DFT results

We ran PBEsol on orthorhombic Pt4Ni2Ge3 (No. 38) (-0.5% uniaxial strain along [001]) and found that its lattice parameter a is 3.276 Å, its cell parameter along the b axis is 11.74 Å, its unit-cell edge length c is 6.685 Å, its density is 14.41 g/cm³, its mean nearest-neighbour (NN) spacing is 2.448 Å and its shortest center-to-vertex distance in the Ge coordination polyhedron is 2.374 Å.